| Compound | Case | Functional | Remark | Result |
|---|---|---|---|---|
| F-terminated α-cristobalite SiO2(101) (4.9 F nm⁻²) | etch step (*O)SiF3 + CHF3(g) → *OCHF2 + SiF4(g) (CHF3 breaking the last Si-O back bond; once the site has reacted with 2 HF), 1.63 nm² surface cell | r2SCAN+rVV10 | - | E_HOMO − E_vac of the slab (after the step, any gaseous product desorbed) -8.96 eV; lowest unoccupied orbital energy ε_LUMO of the slab relative to E_vac (post-step, any volatile product removed) -2.03 eV; change in perpendicular dipole moment per cell from the starting surface to the end of the step (positive towards the vacuum, any evolved gas removed) 0.15 e Å |
| Si(110):H (1 H per top Si) | etch step (*Si)(*SiH)2SiF + HF(g) → (*SiH)2SiF2 + *SiH (HF breaking the Si-Si back bond), 1.25 nm² surface cell | r2SCAN+rVV10 | its k-points omit Γ, so the gap may be too wide | highest occupied level of the slab relative to the vacuum level before reaction -5.45 eV; vacuum-referenced lowest unoccupied eigenvalue of the slab prior to the step -3.37 eV |